DFT results

| Compound | Symmetry | Functional | Remark | Calculated E_g [eV] | experimental value |
|---|---|---|---|---|---|
| 2H-LiTaSe2 | - | DFT-HSE06 | - | 1.1 | - |
| rhombohedral Lu2Sc2SiBiTe2 | R-3m, No. 166 | DFT-r2SCAN | - | 0.0 | - |
| trigonal LiAl3SiAs2 | P3m1, No. 156 | DD-RSH-CAM with spin-orbit coupling | - | 1.0 | - |
| trigonal SrPrIO6 | P-31c, No. 163 | r2SCAN0 | 4f levels left out | 5.9 | - |
| monoclinic Li3LuAt6 | C2, No. 5 | r2SCAN+rVV10 | - | 3.3 | - |
| tetragonal Li5Sc4MoIr4AuSn5 | I-4, No. 82 | r2SCANh | - | 1.2 | - |
| KLuMg6Se4S4 | P-3m1 | DFT-r2SCAN | - | 2.5 | - |
| tetragonal ZnIn2SiSb4 | I-42m, No. 121 | HSE06+D3 | - | 1.0 | - |
| Cs2ZnTe2 | Ibam | r2SCAN+rVV10 | - | 2.6 | - |
| triclinic AgAu3O6 | P1, No. 1 | DFT-HSE06 | - | 1.9 | - |
| Pb2GeS4 | P21 | DD-r2SCANH with spin-orbit coupling | - | 2.3 | Pb2GeS4 (α, monoclinic, P21/c): band gap 2.29 eV |
| rhombohedral Sr3MgIrO6 | R-3c, No. 167 | DFT-HSE06 | - | 1.4 | - |
| half-Heusler NbIrGe | F-43m | r2SCAN+rVV10 | - | 0.8 | - |
| triclinic (NH4)2K10LiZn6RhF28 | P1, No. 1 | DFT-HSE06 | - | 4.5 | - |
| PaC | P63/mmc | DFT-r2SCAN | - | 0.0 | - |
| orthorhombic YSn | Cmcm, No. 63 | DFT-r2SCAN | - | 0.0 | - |
| rhombohedral LaBiAl2O6 | R3, No. 146 | DFT-r2SCAN | - | 3.9 | - |
| SmAcBe2O5 | C2 | DFT-HSE06 | 4f levels left out | 5.8 | - |
| monoclinic ZrTe2Br5 | C2/m, No. 12 | DFT-HSE06 | - | 1.4 | - |
| tetragonal CaAg2GeTe4 | I-42m, No. 121 | DFT-HSE06 | - | 1.5 | - |
| chalcopyrite magnesium germanium arsenide | - | DFT-HSE06 | - | 1.6 | - |
| rhombohedral Ba2PI | R-3m, No. 166 | GW (G0W0@r2SCAN) | - | 2.4 | - |
| orthorhombic ZnTh6S4 | Cmcm, No. 63 | DFT-r2SCAN | - | 0.0 | - |
| rhombohedral C2H2B3N3 | R3m, No. 160 | DD-RSH-CAM | - | 5.6 | - |